First-principles data

BIn$_{4}$NP$_{4}$ in No. 160 was studied in r²SCAN, where its calculated VBM–CBM gap equals 0.0 eV. InO$_{12}$Sc$_{6}$Y in No. 148 was studied in rVV10, where its direction-averaged hole mass m$_{h}$ (harmonic mean) equals 2.321 m0. Within r2SCAN+SOC, Hf2AlGe2 in C2/m is found to have a near-Fermi-level density of states (DOS, window half-width ≈ 0.4 eV) of 0.359 states/eV per atom. Within PBEsol, GaSc2In3N6 in P3m1 is found to have a polycrystalline shear modulus in the Voigt-Reuss-Hill approximation of 104.9 GPa, a Hill Young's modulus E$_{H}$ of 267.1 GPa, an elastic stiffness constant C$_{11}$ of 362.9 GPa, an elastic stiffness constant C$_{12}$ of 131.7 GPa and an elastic stiffness constant C$_{13}$ of 100.3 GPa.